We ran MACE-MPA-0 (machine-learned potential) on As substituting for C (next to 1 Si and 3 Ti) in TiSiC2 [P63mc] (1 in 16) and found that its substitution energy E_sub is 1.53 eV.